{"compound": "In2GaAlS6 (indium gallium aluminum sulfide)", "space_group": "Cm, No. 8", "method": "DFT (PBEsol)", "volume per atom [Å³ per atom]": 20.7}
{"compound": "intermetallic LaY", "space_group": "R3m, No. 160", "system": "-0.5% biaxial strain in the (0001) plane", "method": "r2SCAN meta-GGA", "volume per atom [Å³ per atom]": 34.9}